First-principles data

Q: What does PBE give for Co9Ni3Zn2P7 (space group No. 174)?
A: The a-axis length is 9.125 angstrom and the c-axis length is 3.345 angstrom.

Task: estimate the PBE+U result for FeTi2As2O10 (space group No. 14).
Answer: a-axis length 7.646 angstrom, b-axis length 7.719 angstrom, c-axis length 7.606 angstrom and conventional-cell β 118.4 deg